{"formula": "rock-salt calcium oxide", "case": "applied [110]–[001] shear of +3%", "xc": "rigid-ion Morse (force field)", "energy relative to the unstrained cell [meV/atom]": 1.743, "shear stress [GPa]": 1.369}
{"formula": "Ba3Lu4O9", "sg": "No. 146", "case": "(10-10) in-plane biaxial strain of +2.4%, no out-of-plane cell relaxation", "xc": "GGA-PBEsol", "remark": "doubtful: two programs disagree under PBEsol", "energy relative to the unstrained cell [meV/atom]": 14.92}
{"formula": "ScCoFeGe2", "sg": "No. 119", "case": "biaxially strained by -2.25% in the (001) plane", "xc": "MACE-MPA-0 (machine-learned potential)", "energy relative to the unstrained cell [meV/atom]": 5.438, "mean in-plane stress, positive in tension [GPa]": -2.716}
{"formula": "TiSiC2", "sg": "R3m", "case": "-1% biaxial strain in the (0001) plane", "xc": "r2SCAN meta-GGA", "energy relative to the unstrained cell [meV/atom]": 3.149, "mean in-plane stress, positive in tension [GPa]": -4.394}
{"formula": "K2GeCl6", "sg": "No. 87", "case": "applied [100]–[001] shear of +3%", "xc": "PET-MAD-S 1.6 (machine-learned potential)", "energy relative to the unstrained cell [meV/atom]": 0.788, "shear stress [GPa]": 0.352}
{"formula": "AlB4N5", "sg": "No. 119", "case": "biaxially strained by -2.25% in the (001) plane", "xc": "GFN1-xTB (tight binding)", "energy relative to the unstrained cell [meV/atom]": 14.60, "mean in-plane stress, positive in tension [GPa]": -15.59}
{"formula": "Sr2ZnTe2F2", "sg": "No. 115", "case": "(100) in-plane biaxial strain of +3.6%, no out-of-plane cell relaxation", "xc": "TM", "remark": "doubtful: the cell may not be fully relaxed", "energy relative to the unstrained cell [meV/atom]": 21.43}
{"formula": "Cs2AgTaSe4", "sg": "Fddd", "case": "+2% uniaxial strain along [010], other dimensions held", "xc": "optPBE-vdW", "energy relative to the unstrained cell [meV/atom]": 0.819, "uniaxial stress, positive in tension [GPa]": 0.400}
{"formula": "cristobalite-type aluminum phosphate", "sg": "No. 82", "case": "ε_[100] = +1.5%, uniaxial", "xc": "GAM", "energy relative to the unstrained cell [meV/atom]": 0.095, "uniaxial stress, positive in tension [GPa]": 0.806}
{"formula": "ordered RbCl0.25Br0.75", "sg": "No. 221", "case": "ε_[110] = -2.4%, uniaxial", "xc": "BEEF-vdW", "energy relative to the unstrained cell [meV/atom]": 1.145, "uniaxial stress, positive in tension [GPa]": -0.324}
{"formula": "K3F2Br", "sg": "No. 71", "case": "ε_[100] = +3%, uniaxial", "xc": "SG4", "energy relative to the unstrained cell [meV/atom]": 1.122, "uniaxial stress, positive in tension [GPa]": 0.563}
{"formula": "Pb3Sn2S4Se", "sg": "No. 160", "case": "biaxially strained by +0.8% in the (0001) plane", "xc": "DFT-LDA", "energy relative to the unstrained cell [meV/atom]": 0.849, "mean in-plane stress, positive in tension [GPa]": 0.709}
{"formula": "MgInAlO4", "sg": "No. 160", "case": "ε_[0001] = +1%, uniaxial", "xc": "GGA-PBEsol", "energy relative to the unstrained cell [meV/atom]": 0.634, "uniaxial stress, positive in tension [GPa]": 1.985}
{"formula": "Ag3AuSe2", "sg": "No. 155", "case": "ε_[11-20] = +2%, uniaxial", "xc": "PET-MAD-S 1.6 (machine-learned potential)", "energy relative to the unstrained cell [meV/atom]": 0.191, "uniaxial stress, positive in tension [GPa]": 0.239}
{"formula": "NbAu4", "sg": "No. 87", "case": "ε = -2.4% along [001], all other strain components zero", "xc": "PET-OMat-S (machine-learned potential)", "energy relative to the unstrained cell [meV/atom]": 6.053, "uniaxial stress, positive in tension [GPa]": -4.648}
{"formula": "RbCdClBr2", "sg": "No. 11", "case": "biaxially strained by +0.75% in the (001) plane", "xc": "DFT-LDA", "energy relative to the unstrained cell [meV/atom]": 0.348, "mean in-plane stress, positive in tension [GPa]": 0.238}
{"formula": "BaCdOSe", "sg": "P63mc", "case": "+0.75% biaxial strain in the (0001) plane", "xc": "SevenNet-0 (machine-learned potential)", "energy relative to the unstrained cell [meV/atom]": 0.692, "mean in-plane stress, positive in tension [GPa]": 0.554}
{"formula": "TiSi4TaC6", "sg": "P3m1", "case": "+1.2% biaxial strain in the (10-10) plane", "xc": "PET-OMAD-S (machine-learned potential)", "energy relative to the unstrained cell [meV/atom]": 4.405, "mean in-plane stress, positive in tension [GPa]": 5.042}
{"formula": "ordered Sn0.25Si0.75", "sg": "No. 164", "case": "ε_[0001] = +3%, uniaxial", "xc": "GGA-PBEsol", "energy relative to the unstrained cell [meV/atom]": 9.682, "uniaxial stress, positive in tension [GPa]": 4.366}
{"formula": "ordered Sn0.125Ge0.125Si0.75", "sg": "No. 6", "case": "applied [100]–[001] shear of +1.5%", "xc": "r²SCAN+SOC", "energy relative to the unstrained cell [meV/atom]": 0.710, "shear stress [GPa]": 0.689}
{"formula": "RbLi2SbBr6", "sg": "No. 148", "case": "biaxially strained by -0.8% in the (0001) plane", "xc": "DFT-LDA", "energy relative to the unstrained cell [meV/atom]": 0.521, "mean in-plane stress, positive in tension [GPa]": -0.326}
{"formula": "B19 WIr", "sg": "Pmma", "case": "-2.25% biaxial strain in the (010) plane, other dimensions held", "xc": "SevenNet-0 (machine-learned potential)", "energy relative to the unstrained cell [meV/atom]": 38.41, "mean in-plane stress, positive in tension [GPa]": -19.01}
{"formula": "magnesium boron nitride", "sg": "No. 123", "case": "biaxially strained by -1% in the (001) plane", "xc": "PET-MAD-S 1.6 (machine-learned potential)", "energy relative to the unstrained cell [meV/atom]": 1.982, "mean in-plane stress, positive in tension [GPa]": -3.036}
{"formula": "ordered In0.4Ga0.6As0.4Sb0.6", "sg": "No. 160", "case": "biaxially strained by -0.5% in the (10-10) plane", "xc": "GGA-PBEsol", "energy relative to the unstrained cell [meV/atom]": 0.363, "mean in-plane stress, positive in tension [GPa]": -0.460}
{"formula": "ordered GaTe0.25S0.75", "sg": "No. 156", "case": "biaxially strained by -0.75% in the (0001) plane", "xc": "r²SCAN+D3(BJ)", "energy relative to the unstrained cell [meV/atom]": 1.101, "mean in-plane stress, positive in tension [GPa]": -1.010}
{"formula": "gallium(III) sulfide", "sg": "No. 44", "case": "biaxially strained by +0.5% in the (001) plane", "xc": "GGA-PBEsol", "energy relative to the unstrained cell [meV/atom]": 0.154, "mean in-plane stress, positive in tension [GPa]": 0.382}
{"formula": "open-framework silicon (Si24)", "case": "applied [010]–[001] shear of +2.25%", "xc": "GGA-PBEsol", "energy relative to the unstrained cell [meV/atom]": 1.142, "shear stress [GPa]": 0.755}
{"formula": "LiNbO2", "sg": "P63/mmc", "case": "+1.6% biaxial strain in the (11-20) plane", "xc": "DFT-LDA", "energy relative to the unstrained cell [meV/atom]": 5.355, "mean in-plane stress, positive in tension [GPa]": 5.638}
{"formula": "wurtzite gallium phosphide", "case": "biaxially strained by +2.4% in the (10-10) plane", "xc": "r2SCAN meta-GGA", "energy relative to the unstrained cell [meV/atom]": 13.47, "mean in-plane stress, positive in tension [GPa]": 4.394}
{"formula": "InB3N4", "sg": "P-43m", "case": "+1% biaxial strain in the (111) plane", "xc": "r2SCAN meta-GGA", "energy relative to the unstrained cell [meV/atom]": 2.440, "mean in-plane stress, positive in tension [GPa]": 5.199}
{"formula": "O1-nickel dioxide", "case": "ε = +1.5% along [1-100], all other strain components zero", "xc": "DFT-LDA", "energy relative to the unstrained cell [meV/atom]": 2.443, "uniaxial stress, positive in tension [GPa]": 5.853}
{"formula": "10H-zinc sulfide", "case": "biaxially strained by -2.4% in the (0001) plane", "xc": "r²SCAN+D3(BJ)-ATM", "energy relative to the unstrained cell [meV/atom]": 11.89, "mean in-plane stress, positive in tension [GPa]": -4.207}